[vdW-DF-cx] ordered Sn0.375Si0.125Ge0.5 in Cm, Bi_Sn defect (site 1 of 3), 1 in 12 (remark: doubtful: it includes the strain energy of another functional's geometry): energy of substitution = 0.6 eV
[DFT-LDA] WHfSe2Te2 in P-6m2, Bi_Te defect, 1 in 8 (remark: doubtful: it includes the strain energy of another functional's geometry): energy of substitution = 0.1 eV
[DFT (PBE)] AlGaS2Te in Imm2, Bi_Te defect (next to 2 Ga), 1 in 6 (remark: doubtful: it includes the strain energy of another functional's geometry): energy of substitution = 1.1 eV
[MACE-MPA-0 (machine-learned potential)] potarite (PdHg) in P4/mmm, Ga substituting for Hg, 1 in 16: energy of substitution = -0.7 eV